Calculated properties

[r2SCAN+rVV10] C₂N₄O₄S₃ in C2/c, monoclinic, ε_biax = -3% in the (001) plane: hole mass (harmonic mean over directions) = 2.992 m_e, energy relative to the unstrained cell = 2.809 meV/atom, mean in-plane stress, positive in tension = -1.146 GPa